Calculated properties

YScN2 (P4/mmm) / revPBE (remark: doubtful: the gap is so narrow that the bands may be crossed or inverted) / calculated minimum direct band gap 0.126 eV
monoclinic ordered ReSi<sub>0.5</sub>Ge<sub>0.5</sub> (P2<sub>1</sub>), (100) surface, film thickness 9.7 Å / DFT-PBEsol / work function φ 4.56 eV
orthorhombic Ta<sub>2</sub>W<sub>2</sub>C<sub>3</sub>N (Fmm2) / DFT-PBE / mean interatomic distance between carbon and its 6 nearest neighbouring atoms 2.232 angstrom
corundum-type In<sub>2</sub>O<sub>3</sub> (R-3c), (0001) surface, film thickness 9.7 Å / DFT-PBEsol / CBM depth below vacuum 5.14 eV; vs expt.: In2O3 (Ia-3): electron affinity 4.5 eV